First-principles data

| Formula | Space group | Theory | Result | observed |
|---|---|---|---|---|
| tetragonal LiNiCoF6 | #102 | r²SCAN+U | mass per unit volume 4.14 g/cm^3; energy relative to competing phases -2 meV atom⁻¹ | - |
| orthorhombic Sc7Al3 | #65 | r2SCAN meta-GGA | mass per unit volume 3.07 g/cm^3; energy relative to competing phases 67 meV atom⁻¹; cohesive energy per atom 4.17 eV atom⁻¹; total density of states (TDOS) at EF 0.74 per eV per atom | - |
| ZnPo | F-43m | r2SCAN meta-GGA | mass per unit volume 7.20 g/cm^3; energy relative to competing phases -304 meV atom⁻¹; cohesive energy per atom 2.14 eV atom⁻¹ | density = 7.2 g/cm³ (sphalerite) |
| orthorhombic K2CuTaSe4 | #70 | r2SCAN meta-GGA | mass per unit volume 4.48 g/cm^3; energy relative to competing phases -9 meV atom⁻¹; cohesive energy per atom 4.07 eV atom⁻¹ | - |